{"compound": "TaMo4CN4", "space_group": "P3m1, no. 156", "system": "O_C, 1/4 substitution", "method": "r²SCAN", "density of states within about 0.4 eV of the Fermi level [states/eV per atom]": 0.428}